First-principles data

According to DFT-r2SCAN, an interstitial C atom (C(i)) in zinc-blende cadmium sulfide has a distance from the C atom to its nearest neighbour, S (charge +4) of 1.71 Å, a distance from the C atom to its nearest neighbour, S (charge +3) of 1.75 Å and a distance from the C atom to its nearest neighbour, S (charge +1) of 1.60 Å.